Simulation summary

A bismuth dopant on a magnesium site (Bi_{Mg}) in pyrite-type MgO2 (substituted fraction x = 1/16) was studied in OFR2, where its substitution energy equals 4.92 eV.